First-principles data

Task: estimate the r2SCAN+rVV10 result for the reaction Si-CH3 + H2S → Si-SH + CH4 of one molecule with one Si-CH3 bond in porous carbon-doped oxide (SiCOH) with a methyl-to-silicon ratio of 2:3 (Si$_{27}$C$_{18}$O$_{45}$H$_{54}$ supercell) (at one 1.84 Å bond picked as typical, with the attacked Si bonded to O at 1.62, O at 1.62, O at 1.64 and C at 1.84 Å, and the leaving C to H at 1.09, H at 1.09, H at 1.10 and Si at 1.84 Å at angles of 111°, 111° and 111° to the bond, at the transition state) (remark: the glass is a bond-switching model).
Answer: imaginary wavenumber ν̃‡ with the spectator glass atoms fixed 802 cm⁻¹, distance of the departing carbon atom from the attacked silicon atom 2.15 Å, interatomic distance from the attacked Si center to the S of the reacting molecule 2.57 Å, S(molecule)–H(transferred) distance 1.81 Å and interatomic distance between the departing C and the migrating H 1.30 Å

Q: What does r2SCAN+rVV10 give for the reaction Al-N + H2S → Al-SH + H-N of one molecule with one Al-N bond in amorphous AlN (at one 1.84 Å bond picked for a low transition state, with the attacked Al bonded to 4 N, and the leaving N to 4 Al at angles of 87°, 119° and 125° to the bond, at the transition state) (remark: a learned potential made the glass; other bonds change too; the attacked bond doesn't fully break)?
A: The imaginary wavenumber ν̃‡ with the spectator glass atoms fixed is 651 cm⁻¹, the distance of the departing nitrogen atom from the attacked aluminum atom is 1.90 Å, the interatomic distance from the attacked Al center to the S of the reacting molecule is 2.57 Å, the S(molecule)–H(transferred) distance is 1.41 Å and the interatomic distance between the departing N and the migrating H is 1.53 Å.

Task: estimate the r2SCAN+rVV10 result for the reaction La-O + NH3 → La-NH2 + H-O of one molecule with one La-O bond in amorphous phase of La$_{2}$Hf$_{2}$O$_{7}$ (TS, typical 2.57 Å La–O bond with attacked La (6 O) and leaving O (4 La, angles to the bond 97°, 98°, 146°)) (remark: a learned potential made the glass; other bonds change too; the attacked bond doesn't fully break; a higher saddle may lie on the way).
Answer: imaginary wavenumber ν̃‡ with the spectator glass atoms fixed 330 cm⁻¹, distance of the departing oxygen atom from the attacked lanthanum atom 3.30 Å, interatomic distance from the attacked La center to the N of the reacting molecule 2.51 Å, N(molecule)–H(transferred) distance 2.81 Å and interatomic distance between the departing O and the migrating H 0.97 Å

Task: estimate the r2SCAN+rVV10 result for the reaction Hf-O + CH3OH → Hf-OCH3 + H-O of one molecule with one Hf-O bond in amorphous phase of HfSiO$_{4}$ (at one 1.98 Å bond picked for a low transition state, with the attacked Hf bonded to 6 O, and the leaving O to 1 Si and 1 Hf at an angle of 142° to the bond, at the transition state) (remark: a learned potential made the glass; other bonds change too; the attacked bond doesn't fully break; a higher saddle may lie on the way).
Answer: imaginary wavenumber ν̃‡ with the spectator glass atoms fixed 169 cm⁻¹, distance of the departing oxygen atom from the attacked hafnium atom 2.26 Å, interatomic distance from the attacked Hf center to the O of the reacting molecule 2.25 Å, O(molecule)–H(transferred) distance 1.25 Å and interatomic distance between the departing O and the migrating H 1.17 Å

Task: estimate the r2SCAN+rVV10 result for the reaction Ge-Se + NH3 → Ge-NH2 + H-Se of one molecule with one Ge-Se bond in amorphous phase of GeSe$_{2}$ (TS structure for a 2.35 Å scissile bond chosen as representative, where the attacked germanium has 4 Se ligands and the leaving selenium binds 2 Ge at 107° to the bond) (remark: a learned potential made the glass; the highest of 2 saddles).
Answer: imaginary wavenumber ν̃‡ with the spectator glass atoms fixed 383 cm⁻¹, distance of the departing selenium atom from the attacked germanium atom 3.54 Å, interatomic distance from the attacked Ge center to the N of the reacting molecule 1.89 Å, N(molecule)–H(transferred) distance 1.54 Å and interatomic distance between the departing Se and the migrating H 1.58 Å

Task: estimate the r2SCAN+rVV10 result for the reaction In-O + H2 → In-H + H-O of one molecule with one In-O bond in amorphous InGaZnO4 (at one 2.19 Å bond picked as typical, with the attacked In bonded to 6 O, and the leaving O to 4 In at angles of 108°, 112° and 139° to the bond, at the transition state) (remark: a learned potential made the glass; other bonds change too; reducing the cations instead may be far more favourable).
Answer: imaginary wavenumber ν̃‡ with the spectator glass atoms fixed 871 cm⁻¹, distance of the departing oxygen atom from the attacked indium atom 2.42 Å, d(In–H) between the attacked atom and the attacking atom from the molecule 2.07 Å, distance of the transferred hydrogen from the incoming molecule's attacking hydrogen 1.06 Å and interatomic distance between the departing O and the migrating H 1.17 Å

Task: estimate the r2SCAN+rVV10 result for the reaction Si-Si + H2 → Si-H + H-Si of one molecule with one Si-Si bond in silicon-rich amorphous SiN:H containing 13 at.% hydrogen (modeled as Si$_{52}$N$_{56}$H$_{16}$) (at one 2.43 Å bond picked as typical, with the attacked Si bonded to 1 H, 2 N and 1 Si, and the leaving Si to 3 N and 1 Si at angles of 91°, 98° and 145° to the bond, at the transition state) (remark: the glass is a bond-switching model; other bonds change too).
Answer: imaginary wavenumber ν̃‡ with the spectator glass atoms fixed 1227 cm⁻¹, Si(attacked)–Si(leaving) distance 2.78 Å, d(Si–H) between the attacked atom and the attacking atom from the molecule 1.70 Å, distance of the transferred hydrogen from the incoming molecule's attacking hydrogen 1.19 Å and interatomic distance between the departing Si and the migrating H 1.84 Å

Q: What does r2SCAN+rVV10 give for the reaction Ta-O + CH3OH → Ta-OCH3 + H-O of one molecule with one Ta-O bond in amorphous phase of Ta$_{2}$O$_{5}$ (at one 1.97 Å bond picked for a low transition state and for a low product, with the attacked Ta bonded to 6 O, and the leaving O to 2 Ta at an angle of 171° to the bond, at the transition state) (remark: a learned potential made the glass; other bonds change too; the attacked bond doesn't fully break)?
A: The imaginary wavenumber ν̃‡ with the spectator glass atoms fixed is 339 cm⁻¹, the distance of the departing oxygen atom from the attacked tantalum atom is 2.14 Å, the interatomic distance from the attacked Ta center to the O of the reacting molecule is 2.90 Å, the O(molecule)–H(transferred) distance is 1.25 Å and the interatomic distance between the departing O and the migrating H is 1.17 Å.

Q: What does r2SCAN+rVV10 give for the reaction Si-N + CH3OH → Si-OCH3 + H-N of one molecule with one Si-N bond in amorphous Si$_{28}$B$_{24}$N$_{54}$C$_{8}$H$_{10}$ cell representing SiBCN with 8 at.% H (at one 1.77 Å bond picked for a low transition state, with the attacked Si bonded to 3 N and 1 C, and the leaving N to 1 H, 1 B and 1 Si at angles of 108° and 146° to the bond, at the transition state) (remark: the glass is a bond-switching model; other bonds change too)?
A: The imaginary wavenumber ν̃‡ with the spectator glass atoms fixed is 42 cm⁻¹, the distance of the departing nitrogen atom from the attacked silicon atom is 2.76 Å, the interatomic distance from the attacked Si center to the O of the reacting molecule is 1.83 Å, the O(molecule)–H(transferred) distance is 0.98 Å and the interatomic distance between the departing N and the migrating H is 2.78 Å.